DFT results

- LiPdPt6 (No. 225): r²SCAN density 18.10 g/cm³, energy above competing phases -1 meV/atom, cohesive energy 5.23 eV/atom, states at Fermi level 1.05 per eV per atom
- Fe2B2O5 (No. 2): r²SCAN density 3.94 g/cm³, energy above competing phases 72 meV/atom, cohesive energy 5.98 eV/atom
- TbMgCo4 (No. 216): r²SCAN density 8.06 g/cm³, energy above competing phases 22 meV/atom, states at Fermi level 1.06 per eV per atom
- Ca2NiO3Br (P4/nmm): r²SCAN+U+rVV10 density 4.29 g/cm³, energy above competing phases 41 meV/atom, states at Fermi level 0.15 per eV per atom
- NiNb2O6 (No. 136): r²SCAN density 5.58 g/cm³, energy above competing phases 29 meV/atom, cohesive energy 6.36 eV/atom
- BaPbTi2O6 (Amm2): r²SCAN density 6.83 g/cm³, energy above competing phases 3 meV/atom, cohesive energy 6.10 eV/atom
- Zr6Co2N (C2/m): r²SCAN density 6.98 g/cm³, energy above competing phases 21 meV/atom, cohesive energy 5.96 eV/atom, states at Fermi level 0.76 per eV per atom
- tetragonal inverse spinel Zn2GeO4: r²SCAN density 6.11 g/cm³, energy above competing phases -29 meV/atom, cohesive energy 4.35 eV/atom [experimental value: Zn2GeO4 (hexagonal, R-3): density = 4.82 g/cm³]